According to PBEsol, TaGaBa2O6 (space group Fm-3m) has a bulk modulus K of 169 GPa. At the MACE-MPA-0 (machine-learned potential) level, IrPd3Ni (space group Cm) shows a bulk modulus K of 193 GPa. At the EAM (force field) level, Pd5Ti3 (space group P4/mmm) (remark: doubtful: it relaxed to a cell whose proportions differ from the given one's by over 8%) shows a bulk modulus K of 151 GPa. According to PET-OMat-S (machine-learned potential), PtSrBr6 (space group R-3) has a bulk modulus K of 18 GPa. According to PET-OMAD-S+D3(BJ) (machine-learned potential), RbCdCl2Br (space group P4/mmm) (on the lattice of CsCdCl2Br) has a bulk modulus K of 33 GPa. At the SevenNet-l3i5 (machine-learned potential) level, Sc2KRbP2O (space group I4mm) shows a bulk modulus K of 27 GPa. At the PBEsol level, osmium tetraphosphide (OsP4) (space group C2221) shows a bulk modulus K of 175 GPa. According to PBEsol, La5BaSe8 (space group I-4) has a bulk modulus K of 67 GPa.